Q: What does PBEsol on HSE06 geometries give for Cl on O's site next to Y on Zr's site in monoclinic ZrO2 (P21/c) (charge +1, spin 1/2, on the O site with 3 Zr at a mean 2.09 Å, about C1 symmetry, nucleus: Zr with 7 O at 2.04 to 2.28 Å, 2.21 Å from the atom with the most spin) (remark: this charge is never the stable one; the isotropic part is numerically unsure by about 3 MHz; the isotropic part lacks core polarization)?
A: The ⁹¹Zr Fermi contact term A_iso is 3.72 MHz.

Task: estimate the PBEsol on HSE06 geometries result for La on Hf's site next to W on Hf's site in HfZrO4 (Pc) (polar orthorhombic phase, Hf and Zr in alternate (001) planes, charge -2, spin 3/2, about C1 symmetry, nucleus: Zr with 7 O at 2.08 to 2.22 Å, 3.43 Å from the atom with the most spin) (remark: hardly checked against measurements for such a metal; the isotropic part is numerically unsure by about 3 MHz; the isotropic part lacks core polarization).
Answer: ⁹¹Zr Fermi contact term A_iso -7.90 MHz